Computed values

Within r2SCAN+rVV10, from the Fermi surface, CuHg2Te3 in Imm2 is found to have a mean plasma frequency of 3.20 eV.

Within HSE06, HgSn(BO$_3$)$_2$ in R$\bar{3}$ is found to have a lattice thermal conductivity along a at 300 K by the Boltzmann equation in HSE06 of 6.89 W/(m K), a lattice thermal conductivity along b at 300 K by the Boltzmann equation in HSE06 of 6.89 W/(m K), a lattice thermal conductivity along c at 300 K by the Boltzmann equation in HSE06 of 3.90 W/(m K), a free path beyond which half of the heat is carried at 300 K by the Boltzmann equation in HSE06 of 18.7 nm, a mean lattice thermal conductivity with one isotope of each element at 300 K by the Boltzmann equation in HSE06 of 5.99 W/(m K) and a share of the heat-carrying phonons' scattering that is by four-phonon collisions at 300 K by the Boltzmann equation in HSE06 of 9.7 %.

Cr$_2$F$_5$ (chromium fluoride) in C2/c was studied in r2SCAN+U, by a search for non-collinear orders, where its net moment with spins free to turn equals 0.00 μB per formula unit.

pyroxene-type BiGaO$_3$ was studied in r2SCAN, harmonic, where its lowest optical phonon at Γ (negative if imaginary) by r2SCAN equals 20 cm⁻¹, its highest phonon at Γ without the LO shift by r2SCAN equals 738 cm⁻¹, its lowest phonon among the waves that double the cell (negative if imaginary) by r2SCAN equals 11 cm⁻¹, its most imaginary phonon (negative, or 0 if there is none) by r2SCAN equals 0 cm⁻¹, its top of the phonon spectrum by r2SCAN equals 738 cm⁻¹ and its mean phonon frequency by r2SCAN equals 317 cm⁻¹.

Sr3(BO3)2 in R-3c was studied in r2SCAN, where its lattice thermal conductivity along a at 300 K by the Boltzmann equation in r2SCAN equals 1.41 W/(m K), its lattice thermal conductivity along b at 300 K by the Boltzmann equation in r2SCAN equals 1.41 W/(m K), its lattice thermal conductivity along c at 300 K by the Boltzmann equation in r2SCAN equals 1.25 W/(m K), its free path beyond which half of the heat is carried at 300 K by the Boltzmann equation in r2SCAN equals 2.0 nm, its mean lattice thermal conductivity with one isotope of each element at 300 K by the Boltzmann equation in r2SCAN equals 1.46 W/(m K) and its share of the heat-carrying phonons' scattering that is by four-phonon collisions at 300 K by the Boltzmann equation in r2SCAN equals 25.0 %.

Within r2SCAN, intrinsic part, bands filled at 300 K, Nb$_3$AsTe$_3$ in P6$_3$/m is found to have a spin Hall conductivity in r2SCAN with the spin along its own flow of 59 ħ/e S/cm and a spin Hall conductivity in r2SCAN of -132 ħ/e S/cm.

Within r2SCAN, Zr$_6$N$_5$ (zirconium nitride) in C2/m is found to have a spread of the superconducting gap over the Fermi surface in r2SCAN of 42 %, a coherence length without defects in r2SCAN of 82 nm, a London penetration depth without defects of 65 nm, a product of λ and the phonons' mean square energy in r2SCAN of 932 meV² and a logarithmic mean energy of the phonons that couple in r2SCAN of 30.6 meV.

Ga$_4$SnSb$_2$Te in I$\bar{4}$ (temperature: 300, grain: 20) was studied in r2SCAN+rVV10, where its lattice thermal conductivity in its best direction at 300 K by the Boltzmann equation in r2SCAN equals 13.32 W/(m K), its mean lattice thermal conductivity with one isotope of each element at 300 K by the Boltzmann equation in r2SCAN equals 13.34 W/(m K), its share of the heat-carrying phonons' scattering that is by four-phonon collisions at 300 K by the Boltzmann equation in r2SCAN equals 12.0 %, its free path beyond which half of the heat is carried at 300 K by the Boltzmann equation in r2SCAN equals 165.3 nm, its lattice thermal conductivity along a at 300 K by the Boltzmann equation in r2SCAN equals 13.32 W/(m K) and its lattice thermal conductivity along b at 300 K by the Boltzmann equation in r2SCAN equals 13.32 W/(m K).

ZrGeTe4 in Cmc21 was studied in Boltzmann equation in r2SCAN+D4, where its share of the lattice thermal conductivity that is tunnelling between modes at 300 K by the Boltzmann equation in r2SCAN equals 1.45 %, its mean lattice thermal conductivity at 300 K by the Boltzmann equation in r2SCAN equals 3.70 W/(m K), its mean width of the phonons, as a share of their frequency, in r2SCAN with dispersion forces at 300 K equals 1.4 %, its lattice thermal conductivity in r2SCAN with dispersion forces at 300 K in the worst direction equals 0.828 W/(m K) and its ratio of the best direction's lattice thermal conductivity to the worst's at 300 K by the Boltzmann equation in r2SCAN equals 9.20.

Within r2SCAN, Ca$_2$CdN$_2$ (calcium cadmium nitride) in I4/mmm is found to have a shear modulus of 47 GPa and a Young's modulus of 118 GPa.

Within r2SCAN, the (001) surface of Fe3Ga4 in C2/m is found to have a surface energy of 1.5 J/m².

Within r2SCAN, for the best-conducting or the mean polarisation, Nb$_3$WTe$_2$S$_6$ in Imm2 (remark: above a zero of ε1 at 0.90 eV that is too damped to count) is found to have an energy of the lowest plasmon for the best-conducting or the mean polarisation of 20.91 eV.

ZrNb$_2$C$_3$ (zirconium niobium carbide) in Immm was studied in r2SCAN, where its bulk modulus equals 284 GPa.

Heusler Co$_2$MnSi in Fm$\bar{3}$m was studied in Meep, on r2SCAN, where its wire-grid extinction ratio at 365 nm equals 42.6 dB and its wire-grid transmittance at 365 nm equals 64 %.

As$_4$Se$_5$ in P2$_1$ was studied in r2SCAN, where its energy of formation equals -0.1 eV per atom.

Zr$_3$Ni$_3$Sb$_4$ (zirconium nickel antimonide) in I$\bar{4}$3d was studied in r2SCAN+rVV10, where its bulk modulus equals 133 GPa.

LiBa$_3$N (lithium barium nitride) in C2/m (ISPIN = 1) was studied in r2SCAN, where its density equals 3.52 g/cm³, its cohesive energy equals 2.87 eV/atom and its states at Fermi level equals 0.732 per eV per atom.

MnCr2O4 in Fd-3m was studied in r2SCAN, where its free path beyond which half of the heat is carried at 300 K by the Boltzmann equation in r2SCAN equals 134.6 nm and its share of the heat-carrying phonons' scattering that is by four-phonon collisions at 300 K by the Boltzmann equation in r2SCAN equals 7.0 %.

Within Boltzmann equation in r2SCAN, CaAg$_2$Te$_2$ (calcium silver telluride) in P$\bar{3}$m1 is found to have a mean width of the phonons, as a share of their frequency, at 300 K by the Boltzmann equation in r2SCAN of 20.10 %.

Within the bands' velocities (r2SCAN, with PBEsol's spin-orbit correction), In$_3$Te$_2$ (indium telluride) in R$\bar{3}$m is found to have a plasma energy in r2SCAN, with any correction for spin-orbit coupling of 4.29 eV.

Y$_5$Ge$_3$ (yttrium germanide) in P6$_3$/mcm was studied in r2SCAN, where its width of the hyperbolic range of photon energy equals 0.00 eV, its chroma C* equals 3, its lightness L* equals 73, its redness a* equals 3, its yellowness b* equals -2 and its least plasma energy over polarisations equals 1.65 eV.

LiNbO3-type MgTiO$_3$ in R3c (gap: G0W0) was studied in G0W0 from r2SCAN, where its calculated least direct gap by G0W0, before the exciton equals 5.94 eV.

Within r2SCAN+rVV10, AgCuHgGeTe$_4$ in I$\bar{4}$ (temperature: 150) is found to have a share of the heat-carrying phonons' scattering that is by four-phonon collisions at 150 K by the Boltzmann equation in r2SCAN of 15.7 % and a free path beyond which half of the heat is carried at 150 K by the Boltzmann equation in r2SCAN of 181.9 nm.

Within r2SCANh, ordered ZnSe$_{0.5}$S$_{0.5}$ in P$\bar{4}$m2 is found to have a calculated band gap of 2.8 eV.

Ga$_2$C$_4$As$_2$N$_2$H$_{16}$S$_7$ in C2/c was studied in HSE06, where its calculated band gap equals 3.8 eV.

Within AMSET without the carriers' screening of phonons (r2SCAN's bands fitted to HSE06's, with spin-orbit coupling), Li$_5$InS$_4$ (lithium indium sulfide) in Pmmn is found to have a mobility of electrons at 600 K by AMSET of 15 cm²/(V s), a peak power factor with electrons at 600 K by AMSET of 1.7 μW/(cm K²), a Seebeck coefficient with 10¹⁹ electrons per cm³ at 600 K by AMSET of -256 μV/K, a peak figure of merit with electrons at 600 K for an assumed lattice of 0.09, a mobility of electrons at 600 K by AMSET along the second-best axis of 16 cm²/(V s) and a rate at which polar phonons scatter electrons in the pure crystal at 600 K of 271.4 per ps.

Within r2SCAN, the Sc$_5$AsSe$_4$(105) surface in Immm is found to have a surface energy of 0.5 J/m².

Within HSE06, Sr6BiAl(BO3)6 in R-3 is found to have a net moment of 0.0 μB per atom.

ordered Hg$_{0.5}$Cd$_{0.5}$Te in R3m was studied in HSE06+D3, where its energy of formation equals -0.3 eV per atom.

Ti$_6$MoCo$_5$ intermetallic in Immm was studied in r2SCAN, where its energy of formation equals -0.3 eV per atom.

SrMg$_2$O$_3$ (strontium magnesium oxide) in P$\bar{3}$m1 was studied in r2SCAN, where its density equals 4.38 g/cm³ and its cohesive energy equals 5.06 eV/atom.

Within r2SCAN+rVV10, the Ti$_3$SiC$_2$ MAX phase(10$\bar{1}$0) surface is found to have a surface energy of 2.4 J/m².